Simulation summary

compound  symmetry  case  theory  remark  net spin on the atom (in its Voronoi cell) [electrons]
4H-SiC  #186  nearest-neighbor B(Si)–F(C) pair, 4H polytype, charge +1, spin 1/2, on the hexagonal site of Si and the quasi-cubic site of C, about C1 symmetry, nucleus: Si with 1 F at 1.83 Å and 3 C at 1.83 to 1.85 Å, 3.47 Å from the atom with the most spin  r2SCAN on HSE06 geometries  this charge is never the stable one  0.035